α-Al2O3 in R-3c, No. 167, calcium-copper pair (Ca_{Al}–Cu_{i}), charge -1, spin 1/2, about C3 symmetry, nucleus: Cu with 6 O at 2.10 to 2.24 Å and 1 Al at 2.14 Å, part of the defect, 2.14 Å from the atom with the most spin by PBEsol on HSE06 geometries (remark: transition-metal guests' couplings missed their lab check; this charge is never the stable one; much of the isotropic part may be the PAW potential's error; the orbital term is left out, and may be large) -> copper-63 isotropic hyperfine parameter 1871 MHz